Simulation summary

At the PBEsol level, a kink in a ledge lying along [11̄1] on the (110) surface plane of RuAl (ruthenium monoaluminide) (space group #221) (unreconstructed, from the vicinal (10 7 -2) surface with kinks 12.0 Å apart and terraces 8.9 Å wide, the sort of kink that has 0.5 more Al atoms than the crystal and its terraces would have, for the Al atom with 7 neighbours within 3.09 Å) shows an outward displacement from the bulk position normal to the vicinal surface of -0.15 angstrom and a mean bond-length relaxation (d − d_bulk)/d_bulk of -2.7 %.
At the r2SCAN level, the (311) surface plane of C (carbon) (space group #227) (18.2 Å slab, relaxed in the 1×1 cell, cut between atomic planes 0.80 Å apart, for the C atom 1.20 Å below the outermost atom) shows an outward displacement from the ideal bulk position of 0.03 angstrom, an in-plane shift Δr∥ from the bulk lattice site of 0.00 angstrom, a QTAIM atomic charge of 0.08 e and a shortest C-C interatomic distance of 1.481 angstrom.
According to r2SCAN, the (311) surface of Rh (space group Fm-3m) (16.0 Å slab, relaxed in the 1×1 cell, cut between atomic planes 1.15 Å apart, for the Rh atom 0.96 Å below the outermost atom) (remark: r2SCAN probably overstates the clean faces' magnetism) has an outward displacement from the ideal bulk position of 0.03 angstrom, an in-plane shift Δr∥ from the bulk lattice site of 0.01 angstrom, a QTAIM atomic charge of -0.01 e and a shortest Rh-Rh interatomic distance of 2.6 angstrom.
At the r2SCAN level, the CuZn (110) surface (space group #221) (16.5 Å slab, relaxed in the 1×1 cell, cut between atomic planes 2.06 Å apart, with Cu and Zn outermost on both sides, for the Cu atom 0.18 Å below the outermost atom) shows an outward displacement from the ideal bulk position of -0.07 angstrom, an in-plane shift Δr∥ from the bulk lattice site of 0.00 angstrom, a QTAIM atomic charge of -0.20 e and a nearest Cu–Zn separation of 2.492 angstrom.
At the r2SCAN level, the (10-11) surface of TiB2 (space group P6/mmm) (AlB2-type structure, 16.3 Å slab, relaxed in the 1×1 cell, cut between atomic planes 1.36 Å apart, with B outermost on both sides, for the Ti atom 0.29 Å below the outermost atom) shows an outward displacement from the ideal bulk position of -0.03 angstrom, an in-plane shift Δr∥ from the bulk lattice site of 0.03 angstrom, a QTAIM atomic charge of 1.54 e and a nearest Ti–B separation of 2.276 angstrom.
At the r2SCAN level, the (100) surface of InAs (space group F-43m) (18.3 Å slab, relaxed in the 1×1 cell, cut between atomic planes 1.53 Å apart, with In outermost on one side and As on the other, on the side cut with As outermost, for the In atom 0.66 Å below the outermost atom) (remark: the clean faces are a reconstruction, which may need heat to form; may depend on the slab's thickness) shows an outward displacement from the ideal bulk position of -0.01 angstrom, an in-plane shift Δr∥ from the bulk lattice site of 1.53 angstrom, a QTAIM atomic charge of 0.67 e and a nearest In–As separation of 2.692 angstrom.
According to r2SCAN, the (110) surface plane of ScN (scandium(III) nitride) (space group #225) (15.9 Å slab, relaxed in the 1×1 cell, cut between atomic planes 1.59 Å apart, with Sc and N outermost on both sides, for the N atom 1.38 Å below the outermost atom) has an outward displacement from the ideal bulk position of 0.11 angstrom, an in-plane shift Δr∥ from the bulk lattice site of 0.00 angstrom, a QTAIM atomic charge of -1.84 e and a nearest N–Sc separation of 2.1 angstrom.
According to r2SCAN, the (110) surface plane of CuAl₂ (copper dialuminide) (space group #140) (C16 structure, 16.9 Å slab, relaxed in the 1×1 cell, cut between atomic planes 1.35 Å apart, with 1 Al per cell outermost on one side and 2 Al per cell on the other, on the side cut with 2 Al per cell outermost, for the Cu atom 2.13 Å below the outermost atom) has an outward displacement from the ideal bulk position of -0.05 angstrom, an in-plane shift Δr∥ from the bulk lattice site of 0.00 angstrom, a QTAIM atomic charge of -2.06 e and a shortest Cu-Cu interatomic distance of 2.403 angstrom.
According to PBEsol, a kink in the step along [1-10] on the (110) surface of Ir (space group Fm-3m) (unreconstructed, from the vicinal (15 17 -3) surface with kinks 8.1 Å apart and terraces 10.2 Å wide, mean over the Ir atoms with 7 neighbours within 3.25 Å) has an outward displacement from the bulk position normal to the vicinal surface of -0.14 angstrom, a mean bond-length relaxation (d − d_bulk)/d_bulk of -2.4 % and a mean energy of the filled d states (EF set to zero) of -2.95 eV.
At the r2SCAN level, the (110) surface plane of BeTe (beryllium telluride) (space group #216) (20.0 Å slab, relaxed in the 1×1 cell, cut between atomic planes 2.00 Å apart, with Be and Te outermost on both sides, for the Be atom 2.09 Å below the outermost atom) shows an outward displacement from the ideal bulk position of 0.07 angstrom, an in-plane shift Δr∥ from the bulk lattice site of 0.02 angstrom, a QTAIM atomic charge of 1.52 e and a nearest Be–Te separation of 2.458 angstrom.
According to r2SCAN, the (111) surface plane of SrTiO₃ (strontium titanium oxide) (space group #221) (cubic perovskite structure, 15.8 Å slab, relaxed in the 1×1 cell, a cut that shares one atomic plane's atoms between the two sides, with O outermost on one side and Sr and O on the other, on the side cut with Sr and O outermost, for the outermost O atom) (remark: in r2SCAN the structure is unstable, or nearly so, even before it's strained; may depend on the slab's thickness) has an outward displacement from the ideal bulk position of 0.23 angstrom, an in-plane shift Δr∥ from the bulk lattice site of 0.85 angstrom, a QTAIM atomic charge of -1.25 e and a nearest O–Ti separation of 1.767 angstrom.
At the PBEsol level, the step edge parallel to [1̄21̄0] (vicinal tilt toward (0001)) between (101̄1) terraces of Co (cobalt metal) (space group #194) (unreconstructed, terrace ending in a close pair of planes, one layer high, from the vicinal (30-34) surface with terraces 14.5 Å wide, second lowest-energy edge termination in PBEsol, whose least coordinated atom is Co with 7 neighbours, for the Co atom with 7 neighbours within 2.92 Å) shows an outward displacement from the bulk position normal to the vicinal surface of -0.13 angstrom, a mean bond-length relaxation (d − d_bulk)/d_bulk of -2.1 %, a mean energy of the filled d states (EF set to zero) of -1.97 eV and a magnetic moment on the atom of 1.77 μB.
At the r2SCAN level, the (210) surface plane of ZrN (zirconium(III) nitride) (space group #225) (15.4 Å slab, relaxed in the 1×1 cell, cut between atomic planes 1.03 Å apart, with Zr and N outermost on both sides, for the outermost N atom) (remark: r2SCAN probably overstates the clean faces' magnetism) shows an outward displacement from the ideal bulk position of -0.04 angstrom, an in-plane shift Δr∥ from the bulk lattice site of 0.10 angstrom, a QTAIM atomic charge of -1.82 e and a nearest N–Zr separation of 2.155 angstrom.
At the PBEsol level, step B, running along a close-packed row and exposing a triangular microfacet, on the titanium-terminated (111) surface of TiN (titanium(III) nitride) (space group #225) (unreconstructed, one layer high, from the vicinal (553) surface with terraces 11.2 Å wide, second lowest-energy edge termination in PBEsol at midway chemical potentials, whose least coordinated atom is Ti with 2 neighbours, with 0.33 fewer N atoms per period than the crystal and its terraces would have, mean over the Ti atoms with 3 neighbours within 2.53 Å) shows an outward displacement from the bulk position normal to the vicinal surface of -0.06 angstrom, a mean bond-length relaxation (d − d_bulk)/d_bulk of -3.2 % and a mean energy of the filled d states (EF set to zero) of -2.41 eV.
At the PBEsol level, a kink in a ledge lying along [001] on the (110) surface plane of Ta (elemental tantalum) (space group #229) (unreconstructed, from the vicinal (14 7 -1) surface with kinks 11.5 Å apart and terraces 7.0 Å wide, mean over the Ta atoms with 10 neighbours within 3.41 Å) shows an outward displacement from the bulk position normal to the vicinal surface of -0.03 angstrom, a mean bond-length relaxation (d − d_bulk)/d_bulk of -1.2 % and a mean energy of the filled d states (EF set to zero) of -1.62 eV.
At the r2SCAN level, the (101̄0) surface plane of MoC (molybdenum monocarbide) (space group #187) (WC-type structure, 17.7 Å slab, relaxed in the 1×1 cell, cut between atomic planes 1.68 Å apart, with C outermost on one side and Mo on the other, on the side cut with C outermost, for the C atom 2.30 Å below the outermost atom) shows an outward displacement from the ideal bulk position of -0.02 angstrom, an in-plane shift Δr∥ from the bulk lattice site of 0.00 angstrom, a QTAIM atomic charge of -1.28 e and a nearest C–Mo separation of 2.186 angstrom.
According to r2SCAN, the (101̄0) surface plane of Pd₂Si (dipalladium silicide) (space group #189) (Fe2P-type structure, 16.8 Å slab, relaxed in the 1×1 cell, cut between atomic planes 1.49 Å apart, with Pd and Si outermost on one side and Pd on the other, on the side cut with Pd and Si outermost, for the Pd atom 1.55 Å below the outermost atom) (remark: may depend on the slab's thickness; the slab may have begun to change phase, so it may depend on the thickness) has an outward displacement from the ideal bulk position of -0.02 angstrom, an in-plane shift Δr∥ from the bulk lattice site of 0.04 angstrom, a QTAIM atomic charge of -0.62 e and a nearest Pd–Si separation of 2.38 angstrom.
According to PBEsol, a kink in the step along [1-11] on the (110) surface of W (space group Im-3m) (unreconstructed, from the vicinal (17 14 -5) surface with kinks 11.8 Å apart and terraces 9.2 Å wide, mean over the W atoms with 10 neighbours within 3.28 Å) has an outward displacement from the bulk position normal to the vicinal surface of -0.08 angstrom, a mean bond-length relaxation (d − d_bulk)/d_bulk of -1.5 % and a mean energy of the filled d states (EF set to zero) of -2.48 eV.
At the r2SCAN level, the (110) surface plane of BAs (boron monoarsenide) (space group #216) (18.6 Å slab, relaxed in the 1×1 cell, cut between atomic planes 1.69 Å apart, with B and As outermost on both sides, for the B atom 1.84 Å below the outermost atom) shows an outward displacement from the ideal bulk position of 0.02 angstrom, an in-plane shift Δr∥ from the bulk lattice site of 0.00 angstrom, a QTAIM atomic charge of 0.21 e and a nearest B–As separation of 2.059 angstrom.
At the r2SCAN level, the (311) surface plane of CeO₂ (cerium(IV) oxide) (space group #225) (fluorite-type structure, 16.4 Å slab, relaxed in the 1×1 cell, cut between atomic planes 0.82 Å apart, with O outermost on both sides, for the outermost O atom) (remark: the clean faces are a reconstruction, which may need heat to form) shows an outward displacement from the ideal bulk position of 0.64 angstrom, an in-plane shift Δr∥ from the bulk lattice site of 2.89 angstrom, a QTAIM atomic charge of -1.12 e and a nearest O–Ce separation of 2.121 angstrom.
According to r2SCAN, the (101) surface of BaTiO3 (space group P4mm) (tetragonal perovskite structure, 17.2 Å slab, relaxed in the 1×1 cell, cut between atomic planes 0.05 Å apart, with O outermost on both sides, on one of the slab's two faces, for the Ti atom 1.23 Å below the outermost atom) (remark: in r2SCAN the structure is unstable, or nearly so, even before it's strained; may depend on the slab's thickness) has a Δz from the ideal bulk site (positive outward, lowest of 2 distinct values) of -0.14 angstrom, a displacement along the surface normal from the bulk site, outward positive, maximum of 2 distinct values of -0.03 angstrom, a lateral displacement from the bulk site, lower of 2 distinct values of 0.03 angstrom, a lateral relaxation from the bulk lattice site (higher of 2 distinct values) of 0.34 angstrom, a QTAIM atomic charge of 2.17 e and a minimum Ti–O separation (smallest of its 2 different values) of 1.732 angstrom.
According to PBEsol, a kink in the A-type step on the (111) surface of Al (aluminium) (space group #225) (unreconstructed, from the vicinal (9 7 13) surface with kinks 7.1 Å apart and terraces 9.5 Å wide, for the Al atom with 11 neighbours within 3.41 Å) has an outward displacement from the bulk position normal to the vicinal surface of 0.05 angstrom and a mean bond-length relaxation (d − d_bulk)/d_bulk of 0.2 %.
According to r2SCAN, the (112̄0) surface plane of SiO₂ (silicon(IV) oxide) (space group #152) (α-quartz structure, 17.2 Å slab, relaxed in the 1×1 cell, a corrugated cut whose sides interlock by 1.41 Å, with O outermost on both sides, on one of the slab's two faces, for the O atom 1.35 Å below the outermost atom) (remark: may depend on the slab's thickness; the slab may have begun to change phase, so it may depend on the thickness; the clean faces are a reconstruction, which may need heat to form) has an outward displacement from the ideal bulk position of -0.12 angstrom, an in-plane shift Δr∥ from the bulk lattice site of 0.72 angstrom, a QTAIM atomic charge of -1.62 e and a nearest O–Si separation of 1.595 angstrom.
At the r2SCAN level, the (110) surface plane of CoAl (cobalt monoaluminide) (space group #221) (16.0 Å slab, relaxed in the 1×1 cell, cut between atomic planes 1.99 Å apart, with Co and Al outermost on both sides, for the outermost Al atom) shows an outward displacement from the ideal bulk position of 0.10 angstrom, an in-plane shift Δr∥ from the bulk lattice site of 0.00 angstrom, a QTAIM atomic charge of 1.54 e and a nearest Al–Co separation of 2.449 angstrom.
At the r2SCAN level, the (0001) surface of Si (space group P63/mmc) (hexagonal-diamond structure, 19.0 Å slab, relaxed in the 1×1 cell, cut between atomic planes 2.37 Å apart, for the Si atom 0.71 Å below the outermost atom) (remark: may depend on the slab's thickness) shows an outward displacement from the ideal bulk position of 0.03 angstrom, an in-plane shift Δr∥ from the bulk lattice site of 0.00 angstrom, a QTAIM atomic charge of 0.15 e, a shortest Si-Si interatomic distance of 2.322 angstrom and a magnetic moment on the atom of 0.00 μB.